At the DFT-r2SCAN level, an In atom (bonded to 6 O; 3.77 Å from the defect) at an O vacancy holding one H (charge +1; as H on metal; the missing O was bonded to 3 In and 1 Zn; nearest metals Zn at 1.8 Å, In at 2.2 Å, In at 2.3 Å, In at 2.5 Å and Zn at 3.0 Å) in InGaZnO4 in the amorphous state (remark: not checked against measurements; a learned potential made the glass; without the cell's charged background, about 0.2 eV higher per unit of positive charge; with the core hole its sign may differ) shows a ΔEB(In 1s, initial state) with respect to the pristine-film In average of 0.01 eV and an In 1s binding energy shift in the initial-state approximation, relative to the same atom without the defect of 0.05 eV.